Computed values

[HSE06 hybrid DFT] H-type lanthanum disilicate: calculated direct band gap = 6.64 eV, volumetric mass density = 4.98 g cm⁻³, E_compound − E_competing phases = 20 meV atom⁻¹; vs experiment: La2Si2O7 (type G (pseudo-orthorhombic, P21/n), P21/c): density = 4.61 g/cm³ (powder, 293 K, pycnometer)
[HSE06 hybrid DFT] monoclinic S4 Se3 W2 (C2): calculated direct band gap = 2.26 eV
[r2SCANh] tetragonal Be1 Cd4 S5 (I-4): calculated direct band gap = 2.64 eV, calculated E_gap with SO coupling = 2.62 eV, volumetric mass density = 4.56 g cm⁻³, E_compound − E_competing phases = 27 meV atom⁻¹
[rev-vdW-DF2] MgAsTe2Br (R-3m): calculated direct band gap = 0.81 eV